Computed values

rutile TiO2 (P42/mnm), Pt on Ti's site, net spin 1 μB at charge -1 and 0 μB at charge -2
functional: HSE06 + one-dimensional multiphonon theory
remark: the spin is unsure; depends on the cell's size; such values missed their lab check badly, and real capture can be far faster
σ$_{n}$(T = 300 K) for direct multiphonon capture of an electron at a defect of charge -1: 1.7e-16 cm²
σ$_{n}$(T = 150 K) for direct multiphonon capture of an electron at a defect of charge -1: 2.4e-16 cm²
σ$_{n}$(T = 450 K) for direct multiphonon capture of an electron at a defect of charge -1: 1.3e-16 cm²
electron capture coefficient C$_{n}$ at 300 K by direct multiphonon capture, initial charge state -1: 2.1e-09 cm³/s
activation energy of the electron capture cross-section near 300 K, charge state -1: -0.02 eV